{"formula": "4H-SiC", "case": "scandium atom occupying a silicon lattice site complexed with an interstitial oxygen atom, 4H polytype, charge 0, spin 1/2, on the quasi-cubic site of Si, about Cs symmetry, nucleus: Si with 4 C at 1.84 to 1.93 Å, 4.8 Å from the atom with the most spin", "xc": "DD-PBE0 on HSE06 geometries", "remark": "the isotropic part lacks core polarization", "A_iso(²⁹Si) [MHz]": -8.07, "anisotropic HF interaction constant b for ²⁹Si (defined by A∥ = a + 2b) [MHz]": -1.72}
{"formula": "beta-Si₃N₄", "case": "palladium atom occupying a silicon lattice site, charge -2, spin 1, about Cs symmetry, nucleus: Si with 4 N at 1.64 to 1.77 Å, 2.95 Å from the atom with the most spin, mean of 2 alike", "xc": "r2SCAN on HSE06 geometries", "remark": "the isotropic part lacks core polarization", "A_iso(²⁹Si) [MHz]": -2.71, "anisotropic HF interaction constant b for ²⁹Si (defined by A∥ = a + 2b) [MHz]": -0.61}